DFT results

According to r²SCAN shifted to the HSE06 gap, U2NpN6 (space group C2/m, #12) has a refractive index n (λ → ∞) of 3.94, a clamped-ion dielectric permittivity ε(∞) of 15.5, a refractive index n (λ = 589 nm) of 4.89, a birefringence Δn at long wavelengths of 0.352, a refractive-index anisotropy at 589 nm of 0.975 and a direct optical absorption onset E_onset at 1 μm⁻¹ of 1.66 eV.